Calculated properties

PBEsol (partly with r²SCAN force constants) + T-matrix and Boltzmann transport gives Be incorporated on the Si sublattice in 4H-carborundum (polytype 4H, site Si_h, q = -2, N<sub>def</sub> = 1E20 cm^-3, carrier scattering excluded) (remark: the same calculation in r2SCAN missed its lab check on dopants that give free carriers; the defect's scattering is probably a little low; the change in the bonds probably reaches beyond the atoms calculated) an average rate of phonon scattering by defects at 2 THz from bond-stiffness changes alone of 0.032 ns⁻¹, an average rate of phonon scattering by defects at 3 THz from bond-stiffness changes alone of 0.18 ns⁻¹, an average rate of phonon scattering by defects at 4 THz from bond-stiffness changes alone of 0.63 ns⁻¹, an average rate of phonon scattering by defects at 6 THz from bond-stiffness changes alone of 5.6 ns⁻¹, an average rate of phonon scattering by defects at 8 THz from bond-stiffness changes alone of 56 ns⁻¹ and an average rate of phonon scattering by defects at 12 THz from bond-stiffness changes alone of 85 ns⁻¹. r²SCAN gives C incorporated on the Al sublattice neighboring a native O interstitial in alpha-aluminum(III) oxide (q = -3) (remark: such values missed their lab check, which had only other elements) an initial-state Al 2p core-level binding energy shift relative to the pristine crystal for an atom 2.3 Å from the defect center of -1.92 eV, an initial-state Al 2p core-level binding energy shift relative to the pristine crystal for an atom 2.4 Å from the defect center of -0.65 eV, an initial-state Al 2p core-level binding energy shift relative to the pristine crystal for an atom 2.6 Å from the defect center of -0.93 eV, an initial-state Al 2p core-level binding energy shift relative to the pristine crystal for an atom 2.9 Å from the defect center of -1.84 eV and an initial-state Al 2p core-level binding energy shift relative to the pristine crystal for an atom 3.0 Å from the defect center of -0.86 eV. harmonic transition-state theory on rev-vdW-DF2 predicts that the reaction MoO2I2* → MoOI2* + O* on Mo(111) (remark: this method missed its lab check on barriers; a bond is so stretched that an adsorbate may be little more than its pieces; it probably has a faster way to split) has a log10(k<sub>f</sub>/s⁻¹) at 200 °C of 6.5, a log10(k<sub>f</sub>/s⁻¹) at 300 °C of 7.7 and a log10(k<sub>f</sub>/s⁻¹) at 400 °C of 8.5. r²SCAN predicts that a Zn atom (neighbours O at 1.88, 1.90 and 2.05 Å; nearest metal In at 2.90 Å; 1.92 Å from the defect) at an O vacancy holding one H (charge 0; as H on metal; the missing O was bonded to 2 In, 1 Ga and 1 Zn; nearest metals Zn at 1.9 Å, In at 1.9 Å, Zn at 2.7 Å, In at 2.7 Å and In at 3.5 Å) in In-Ga-Zn oxide (amorphous, 4:1:1 metal atomic ratio) (remark: a learned potential made the glass; it may ionize in a larger cell; this form is never the stable one in HSE06) has a s contribution to the local spin moment in the PAW sphere of 0.046 electrons, a l = 1 projected spin population in the atom's PAW augmentation sphere of 0.050 electrons and a net spin of d character in the atom's projector augmented-wave sphere of 0.008 electrons. LC-ωPBE-D3(BJ)/SMD//B3LYP-D4 with no outer waters gives the aqueous equilibrium [Co(H2O)6]³⁺ + C2H4O7P2⁴⁻ ⇌ [Co(C2H4O7P2)(H2O)3]⁻ + 3 H2O (ligand, in any protonation state: 1-hydroxyethane-1,1-diphosphonate) (remark: the same calculation in ωB97M-V/SMD missed its lab check; the method's mean absolute error on like measurements is 8.8 log units; a ligand is largely a radical, so the oxidation state is only formal) a lg K for complex formation at 25 °C of 61.3. ωB97M-V/SMD//B3LYP-D4 predicts that the first intermediate in the aqueous cleavage of the Si-Sb bond of SiH2(OH)-SbH2 (a cluster model of antimony-doped silicon) by F⁻ (3 further explicit waters, etchant at 1 mol/L, associative path; at this point: adduct) has a WBI of the Si–Sb bond to the leaving group of 0.41, an IAO partial charge of the central Si of 1.28 e, an intrinsic atomic orbital (IAO) charge of the departing antimony of -0.40 e and a bond order (Wiberg) of the new Si–F linkage of 0.50. r²SCAN+rVV10 gives a surface O atom (bonded to 2 H and Zr; donating an H bond to S; 0.5 Å above the adsorbate-free surface's top heavy atom) beside reacted MeSH (split into CH3S (on Zr) and H (on O)) on hydroxylated m-ZrO<sub>2</sub>(-111) slab with 4.5 bridge-bonded OH per nm² of surface (at a coverage of 0.75/nm²) (remark: other products may be lower) a min. O-H bond distance of 0.96 angstrom, a max. O-H bond distance of 1.03 angstrom, a bonded O–Zr distance of 2.26 angstrom and a H···S distance as donor D in D–H···S of 1.94 angstrom. LC-ωPBE-D3(BJ)/SMD//B3LYP-D4 with no outer waters predicts that the aqueous conversion of [Ba(C2O4)(H2O)8] (tricapped trigonal prismatic, singlet, ligand bound by 1 carboxyl O) to [Ba(C2O4)(H2O)6] (dodecahedral, singlet, ligand bound by 2 carboxyl O) (balanced by liquid water; ligand, in any protonation state: oxalate) (remark: not checked against measurements) has a standard Gibbs energy change (ΔG°, 25 °C) of -12.8 kJ mol⁻¹. r²SCAN-D4//ωB97X-D3(BJ) predicts that the gas-phase dissociative electron attachment e⁻ + Rh(acac)(chd) → Rh(chd) + acac⁻ (acac: acetylacetonato, chd: 1,3-cyclohexadiene) (remark: not checked against measurements) has a thermodynamic threshold (T = 0 K) of 1.99 eV. a mean-field microkinetic model on optB88-vdW//rev-vdW-DF2 (worse than guessing on published processes) gives thermal ALD of Ni2Si on Ni-terminated δ-Ni2Si(100) (axes b < a < c) from Ni(CO)4, then SiH2I2 (doses: 10 Pa for 2 s then 100 Pa for 10 s, with 5 s purges) (remark: this model missed its lab check; growth from the precursor alone may be false; the model has no sink for the precursor's carbon, so any that stays limits growth; some by-products' volatility is assumed; saturation is unsure, as dense layers rebuild the surface; unlimited, CVD-like growth from an endless supply of gas, off the film's composition, with solid C favoured) a net growth per cycle (GPC) of Ni at 400 °C of 160000 atoms/nm² and a net growth per cycle (GPC) of Si at 400 °C of 310000 atoms/nm². r²SCAN+rVV10 predicts that clean c-TaN(100) substrate, distorted, after CF<sub>2</sub> adsorption (intact molecule, surface coverage 0.65 nm^-2) (remark: this method missed its lab check; the thin slab distorts; the surface is metastable, as it has a lower form; at best metastable, as a reacted form is lower in r2SCAN+rVV10) has an adsorption energy E<sub>ads</sub> (negative = exothermic) of -2.53 eV. r²SCAN+rVV10 gives (Be, Sn) co-doped layered hexagonal GaN with 16.7% Be and 16.7% Sn on the cation sites, layers held flat (σ = 0, single SQS configuration, Ga<sub>32</sub>Be<sub>8</sub>Sn<sub>8</sub>N<sub>48</sub>) (remark: not checked against measurements) a lattice constant a of 3.270 angstrom and a c lattice parameter of 4.878 angstrom. RPBE-D3(0) on r²SCAN+rVV10 geometries predicts that one N atom + pristine 1L-MoS<sub>2</sub> (1H phase, no substrate) (at the penetration transition state) (remark: bonds of the sheet break open) has a total spin magnetic moment of 1 μ_B. PBE0-D3(BJ)//ωB97X-D3(BJ) predicts that the gas-phase ion-pair formation e⁻ + SeOF4 → SeOF3⁺ + F⁻ + e⁻ (remark: not checked against measurements) has a thermodynamic threshold (T = 0 K) of 10.02 eV. r²SCAN gives a Zn atom (bonded to 3 O and 1 H; to 4 O without the defect; 1.72 Å from the defect) at an O vacancy holding two H (charge +2; as one H on metal and a hydroxyl; the missing O was bonded to 1 Ga and 3 Zn; nearest metals Zn at 1.8 Å, Zn at 1.9 Å, Zn at 2.7 Å, Ga at 3.1 Å and In at 3.4 Å) in amorphous-phase InGaZnO<sub>4</sub> (remark: not checked against measurements; a learned potential made the glass; without the cell's charged background, about 0.2 eV higher per unit of positive charge; with the core hole its sign may differ) a Zn 1s XPS binding energy shift (initial-state approximation) referenced to the mean of all Zn sites in the defect-free film of 0.84 eV and an initial-state contribution to the Zn 1s binding energy shift, referenced to the same atom with no defect present of 0.70 eV. ωB97X-D3(BJ) gives the association complex formed by PtF<sub>6</sub> and BH<sub>3</sub> in the gas phase before they exchange ligands to yield PtHF<sub>5</sub> and BH<sub>2</sub>F (spin multiplicity 3) a Pt–F separation for the bond that undergoes scission in the reaction of 2.11 angstrom, a Mayer bond order of the Pt–F bond broken in the reaction of 0.27, a B–H separation for the bond that undergoes scission in the reaction of 1.28 angstrom, a Mayer bond order of the B–H bond broken in the reaction of 0.68, a distance between the Pt and H atoms that become bonded in the reaction of 3.20 angstrom and a platinum-hydrogen bond order from Mayer analysis for the bond that the reaction forms of 0.00. r²SCAN with semicore states predicts that an O atom (bonded to 1 In and 3 Zn at 1.90 to 2.07 Å) in In-Ga-Zn oxide (amorphous, 1:1:2 metal atomic ratio) (defect-free quenched configuration #4) (remark: such values missed their lab check; a learned potential made the glass) has an electric quadrupole coupling constant C_Q of the O-17 nucleus of -3.50 MHz. RPBE gives B19 MoIr in Pmma (remark: not checked against measurements) a ρ₀λ product along a (constant mean free path approximation) of 6.47 ×10⁻¹⁶ Ω m², a b-axis ρ₀λ figure of merit in the constant-mean-free-path approximation of 6.28 ×10⁻¹⁶ Ω m², a (ρ₀λ)_c, constant mean free path of 8.55 ×10⁻¹⁶ Ω m² and a (ρ₀λ)_avg, average over transport directions, constant mean free path of 6.96 ×10⁻¹⁶ Ω m². RPBE on r²SCAN geometries gives W on Ru's site at the top of the slip by 1/3[-12-10] on (10-10) in Ru in P63/mmc (remark: not checked against measurements; the reference site may not be converged) a segregation energy at the site closest to the fault plane (negative = bound) of -0.197 eV. harmonic transition-state theory on optB88-vdW//rev-vdW-DF2 gives the reaction Al(CH3CH(CH2)CH3)2(acac)* → Al(CH3CH(CH2)CH3)2* + acac* on Al-terminated RuAl(100) (acac: acetylacetonate) (remark: the same calculation in rev-vdW-DF2 missed its lab check on barriers; a lower path, on which other bonds change too, may exist; a much lower path may exist; no saddle, and the path may rise further) a log10(k<sub>f</sub>/s⁻¹) at 200 °C of -10.8, a log10(k<sub>f</sub>/s⁻¹) at 300 °C of -6.3, a log10(k<sub>f</sub>/s⁻¹) at 400 °C of -3.1, a log10 of the backward rate constant in site⁻¹ s⁻¹ at 300 °C and unit coverages of 6.6 and a log10 of the reactive uptake coefficient per gas-surface collision at T = 300 °C of -0.3. ωB97M-V//ωB97X-D3(BJ) gives the gas-phase dissociation SnH(NH2)⁺ → Sn(NH2)⁺ + H (remark: not checked against measurements) an E<sub>diss</sub> at 0 K of 0.79 eV. transition-state theory on r²SCAN+rVV10 gives dicarbonyl(cyclopentadienyl)cobalt adsorbed on amorphous Si<sub>3</sub>N<sub>4</sub> surface with 4.3 NH<sub>2</sub> nm⁻² and 4.3 NH nm⁻² (1.16 nm² of surface per supercell) (remark: not checked against measurements; one patch of a glass that a learned potential made; the slab has a lower form) an Arrhenius desorption activation energy of the intact molecule at 250 °C of 0.64 eV, a log10 of the attempt frequency for molecular desorption in s⁻¹ at 250 °C of 17.0, a lg(k<sub>des</sub>/s⁻¹), molecular desorption, T = 150 °C of 9.3, a lg(k<sub>des</sub>/s⁻¹), molecular desorption, T = 250 °C of 10.8, a lg(k<sub>des</sub>/s⁻¹), molecular desorption, T = 350 °C of 11.8 and a lg(k<sub>des</sub>/s⁻¹), molecular desorption, T = 450 °C of 12.5. rev-vdW-DF2//r²SCAN+rVV10 predicts that H2O adsorbed on a full inhibitor layer of butanethiol (bound by BuSH + OH* → C4H9S* + H2O; 3.1 per nm²) on non-crystalline Ta<sub>2</sub>O<sub>5</sub> with 4.7 surface OH groups per square nanometer (1.27 nm² of surface per supercell) (remark: r2SCAN+rVV10 missed its lab check on layers' densities and losses; one patch of a glass that a learned potential made; the slab has a lower form) has a molecular adsorption energy, E(surface + molecule) − E(surface) − E(molecule) of -0.76 eV. DFT-LDA gives Be-substituted rocksalt MgO (8 Be_Mg per 16-f.u. cell) (lowest-energy configuration found, zero stress) (remark: not checked against measurements; the rock-salt cell is probably only metastable; the rock-salt cell is far from its ideal form) an E − [0.5 E(rs-MgO) + 0.5 E(wz-BeO)] of 429.9 meV per formula unit.